First-principles data

hybrid DFT (HSE06) gives SrHfO3 (Pnma) a volume of 13.7 A^3/atom.

r2SCAN+rVV10 gives rhombohedral GeMn3O14Tb4 (R-3m, no. 166) a volume of 11.1 A^3/atom.

HSE06+D3 gives rhombohedral InSe (R3m, no. 160) a volume of 28.1 A^3/atom.

DFT (r2SCAN) gives orthorhombic ordered BeAs0.5P0.5 (P212121, no. 19) a volume of 14.4 A^3/atom.

hybrid DFT (HSE06) gives trigonal AsInO6Si (P312, no. 149) a volume of 9.9 A^3/atom.

r2SCAN+rVV10 gives orthorhombic GaKSb4 (Pnma, no. 62) a volume of 32.4 A^3/atom.

DFT (r2SCAN) gives orthorhombic Ga9La2Rh3 (Cmcm, no. 63) a volume of 17.4 A^3/atom.

DFT (r2SCAN) predicts that monoclinic AgCa2O3 (C2/c, no. 15) has a volume of 13.5 A^3/atom.

DFT (r2SCAN) predicts that rhombohedral C10Mo4Sc4TaTi (R-3m, no. 166) has a volume of 11.0 A^3/atom.

DFT (r2SCAN) predicts that CoRhAl6 (P31m) has a volume of 14.5 A^3/atom.

DFT (r2SCAN) gives GeRe2O6 (Pbcn) a volume of 10.1 A^3/atom.

r2SCAN+U gives tetragonal CoF6MgMn (P42nm, no. 102) a volume of 11.9 A^3/atom.